{"formula": "orthorhombic potassium triselenide", "sg": "Cmc2_1, no. 36", "case": "(110) slab, 6.0 Å thin film", "xc": "SevenNet-0 (machine-learned potential)", "surface formation energy [J/m2]": 0.12}
{"formula": "orthorhombic CdMg2O3", "sg": "Immm, no. 71", "case": "(010) slab, 9.0 Å thin film", "xc": "MACE-MPA-0 (machine-learned potential)", "surface formation energy [J/m2]": 0.55}
{"formula": "2H-calcium digermanide", "case": "(10-10) slab, 3.5 Å thin film", "xc": "SevenNet-0 (machine-learned potential)", "surface formation energy [J/m2]": 0.63}
{"formula": "orthorhombic GeSiW", "sg": "Cmcm, no. 63", "case": "(110) slab, 12.1 Å thin film", "xc": "DFT-PBEsol", "remark": "doubtful: it includes the strain energy of another functional's geometry", "surface formation energy [J/m2]": 2.18}
{"formula": "rhombohedral As2Ga2In3P3", "sg": "R3m, no. 160", "case": "(11-20) slab, 6.1 Å thin film", "xc": "r2SCAN+D3(BJ)", "remark": "doubtful: it includes the strain energy of another functional's geometry", "surface formation energy [J/m2]": 0.84}
{"formula": "monoclinic hafnium titanate", "sg": "C2, no. 5", "case": "(100) slab, 4.8 Å thin film", "xc": "DFT-PBE", "remark": "doubtful: it includes the strain energy of another functional's geometry", "surface formation energy [J/m2]": 0.73}
{"formula": "monoclinic Se2Te2Ti5", "sg": "C2/m, no. 12", "case": "(110) slab, 10.0 Å thin film", "xc": "DFT-PBEsol", "surface formation energy [J/m2]": 1.44}
{"formula": "TlBiSSe", "sg": "C2/m", "case": "(100) surface, 7.5 Å film", "xc": "DFT-PBE", "surface formation energy [J/m2]": 0.15}
{"formula": "orthorhombic CoSiTi", "sg": "Pnma, no. 62", "case": "(001) slab, 10.4 Å thin film", "xc": "DFT-PBE", "surface formation energy [J/m2]": 2.69}
{"formula": "BaFe2S3", "sg": "Cmcm", "case": "(110) surface, 20.3 Å film", "xc": "DFT-PBE", "remark": "doubtful", "surface formation energy [J/m2]": 0.33}
{"formula": "B33 ZrNi", "sg": "Cmcm", "case": "(010) surface, 19.7 Å film", "xc": "PET-OMAD-S (machine-learned potential)", "surface formation energy [J/m2]": 1.44}
{"formula": "CaMg", "sg": "R-3m", "case": "(11-20) surface, 14.8 Å film", "xc": "AM05", "surface formation energy [J/m2]": 0.68}
{"formula": "hexagonal close-packed germanium", "case": "(0001) slab, 10.0 Å thin film", "xc": "DFT-PBEsol", "surface formation energy [J/m2]": 0.49, "measured": "Ge (Fd-3m): surface energy = 1.06 J/m² ({111} implied)"}
{"formula": "monoclinic NbP2Ta", "sg": "Cm, no. 8", "case": "(010) slab, 6.6 Å thin film", "xc": "DFT-PBEsol", "surface formation energy [J/m2]": 2.93}
{"formula": "Na2CuO2", "sg": "Immm", "case": "(010) surface, 4.5 Å film", "xc": "DFT-r2SCAN", "remark": "doubtful: it includes the strain energy of another functional's geometry", "surface formation energy [J/m2]": 0.68}
{"formula": "FeNiGeSi", "sg": "P21", "case": "(100) surface, 9.1 Å film", "xc": "PBE+rVV10L", "remark": "doubtful: it includes the strain energy of another functional's geometry", "surface formation energy [J/m2]": 1.54}
{"formula": "ScInN2", "sg": "C2/m", "case": "(100) surface, 20.4 Å film", "xc": "PET-OMat-S (machine-learned potential)", "surface formation energy [J/m2]": 0.83}
{"formula": "rhombohedral CHfTi", "sg": "R3m, no. 160", "case": "(11-20) slab, 4.7 Å thin film", "xc": "vdW-DF-C09", "surface formation energy [J/m2]": 3.27}
{"formula": "Si2CGe", "sg": "Pmn21", "case": "(110) surface, 12.7 Å film", "xc": "vdW-DF-C09", "remark": "doubtful: it includes the strain energy of another functional's geometry", "surface formation energy [J/m2]": 1.76}
{"formula": "monoclinic AlIn4Sb5", "sg": "Cm, no. 8", "case": "(010) slab, 4.6 Å thin film", "xc": "vdW-DF-C09", "remark": "doubtful: it includes the strain energy of another functional's geometry", "surface formation energy [J/m2]": 0.51}
{"formula": "rutile titanium dioxide", "case": "(100) slab, 4.6 Å thin film", "xc": "MACE-MPA-0+D3(BJ) (machine-learned potential)", "surface formation energy [J/m2]": 0.98, "measured": "TiO2 (rutile, P42/mnm): mean surface energy = 2.2 J/m² (anhydrous surface)"}
{"formula": "FeNiB2", "sg": "Pmn21", "case": "(010) surface, 15.2 Å film", "xc": "SevenNet-l3i5 (machine-learned potential)", "surface formation energy [J/m2]": 1.90}
{"formula": "Li4Ag2InBi", "sg": "R3m", "case": "(11-20) surface, 9.3 Å film", "xc": "RPBE", "remark": "doubtful: it includes the strain energy of another functional's geometry", "surface formation energy [J/m2]": 0.57}
{"formula": "trigonal HfN3Ti2", "sg": "P-3m1, no. 164", "case": "(10-10) slab, 10.7 Å thin film", "xc": "PET-MAD-S 1.6 (machine-learned potential)", "surface formation energy [J/m2]": 2.80}
{"formula": "tetragonal Pb4S3SnTe2", "sg": "I4mm, no. 107", "case": "(010) slab, 12.5 Å thin film", "xc": "DFT-PBE", "surface formation energy [J/m2]": 0.04}
{"formula": "trigonal GeNiPd", "sg": "P3m1, no. 156", "case": "(11-20) slab, 8.1 Å thin film", "xc": "DFT-PBE", "surface formation energy [J/m2]": 1.11}
{"formula": "theta-Al2Cu", "sg": "I4/mcm, no. 140", "case": "(101) slab, 3.8 Å thin film", "xc": "DFT-PBEsol", "surface formation energy [J/m2]": 1.35}
{"formula": "monoclinic CsInTe3", "sg": "P2_1/c, no. 14", "case": "(010) slab, 13.3 Å thin film", "xc": "DFT (LDA)", "remark": "doubtful: it includes the strain energy of another functional's geometry", "surface formation energy [J/m2]": 0.16}
{"formula": "orthorhombic Ag2BaSe4Sn", "sg": "I222, no. 23", "case": "(010) slab, 11.1 Å thin film", "xc": "AM05", "remark": "doubtful: it includes the strain energy of another functional's geometry", "surface formation energy [J/m2]": 0.23}
{"formula": "orthorhombic zirconium titanate", "sg": "Pmn2_1, no. 31", "case": "(100) slab, 3.9 Å thin film", "xc": "MACE-MPA-0 (machine-learned potential)", "surface formation energy [J/m2]": 0.44}
{"formula": "CrB-type strontium monosilicide", "case": "(001) slab, 10.1 Å thin film", "xc": "DFT-PBE", "surface formation energy [J/m2]": 0.62}
{"formula": "tetragonal SeTa2", "sg": "P4/nmm, no. 129", "case": "(100) slab, 5.0 Å thin film", "xc": "MACE-MPA-0 (machine-learned potential)", "surface formation energy [J/m2]": 1.64}